First-principles data

At the HSE level, monoclinic PdCu₂Cs₄S₆ [C2/m] shows a theoretical VBM–CBM gap of 1.55 eV.

According to GGA-PBEsol, trigonal SbSeS [P3m1] has an atomic volume of 24.1 Å^3/atom.

At the r²SCAN level, AcPdSi3 [I4mm] shows a total magnetic moment per atom of 0.00 μB per atom.

At the HSE level, Na2TlAlTe4 [I-42m] shows a theoretical smallest direct band-gap energy Eg,dir of 0.95 eV.